Computed values

Hg4SSeTe2 (space group I-42m), +2.4% uniaxial strain along [110], other dimensions held by PBEsol0+SOC → E(ε) − E(0) 4.631 meV/atom, axial stress under uniaxial loading (tensile positive) 1.986 GPa